hafnia in Pbcn; PBEsol; CBM effective mass: 0.95 m0
Ta$_{2}$VN$_{3}$ in P3; MACE-MPA-0 (machine-learned potential); bulk modulus B$_{0}$: 283 GPa
HfSSe in P3m1, shear strain of +3% between the [0001] and [1-100] directions; GW (G₀W₀@LDA); computed direct band gap: 2.239 eV
Ta$_{3}$V$_{3}$B$_{8}$ in Cm; r2SCAN; formation energy: -0.82 eV per atom